Within rev-vdW-DF2//r2SCAN+rVV10, the reaction Si2H6 → SiH3* + SiH3* on amorphous HfO$_{2}$ with 6.7 OH per 100 Å² of surface (1.19 nm² cell) (remark: not checked against measurements; one patch of a glass that a learned potential made; other bonds change too) is found to have a reaction energy (from the separated reactants to the adsorbed products) of -0.38 eV.

Within r2SCAN+rVV10, the reaction RuO4 → RuO4* (between the inhibitors) at a full inhibitor layer of butanoic acid (bound by nPrCOOH → C4H7O2* + ½ H2; 6.3 per nm²), less one molecule per cell, on bare Ru(0001) (1.57 nm² cell) (remark: not checked against measurements; the inhibitors move aside, over an unknown barrier) is found to have a reaction energy (from the separated reactants to the adsorbed products) of -4.81 eV.

The reaction MoCl5 → MoCl4* + Cl* at a full inhibitor layer of CF3C2H4SH (bound by CF3C2H4SH → C3H4SF3* + ½ H2; 5.6 per nm²), less one molecule per cell, on bare TiN(100) (1.78 nm² cell) was studied in optB88-vdW//r2SCAN+rVV10 (remark: not checked against measurements; a product has no bond to the surface, and might desorb), where its reaction energy (from the separated reactants to the adsorbed products) equals -1.02 eV.

The reaction Ir(MeCp)(chd) → Ir(chd)* + MeCp* (Ir(MeCp)(chd) = (1,3-cyclohexadiene)(methylcyclopentadienyl)iridium) on clean Cu(111) surface (0.88 nm² cell) was studied in rev-vdW-DF2//r2SCAN+rVV10 (remark: not checked against measurements), where its reaction energy (from the separated reactants to the adsorbed products, with the surface annealed) equals -0.97 eV.

Within r2SCAN+rVV10, the reaction CoCp(CO)2 → Co(C5H5)(CO)* + CO (CoCp(CO)2 = dicarbonyl(cyclopentadienyl)cobalt) at a full inhibitor layer of acetic acid (bound by AcOH + OH* → C2H3O2* + H2O; 3.4 per nm²), less one molecule per cell, on amorphous SiO$_{2}$ with 4.1 OH per 100 Å² of surface (1.45 nm² cell) (remark: not checked against measurements; one patch of a glass that a learned potential made; the slab has a lower form) is found to have a reaction energy (from the separated reactants to the adsorbed products) of 1.41 eV and a reaction energy (from the separated reactants to the separated products) of 1.60 eV.